DFT results

At the DFT-r2SCAN level, MgZnO2 [R-3m] (-4.5% biaxial strain in the (0001) plane, other dimensions held) shows an energy relative to the unstrained cell of 60.09 meV/atom and a mean in-plane stress, positive in tension of -24.64 GPa.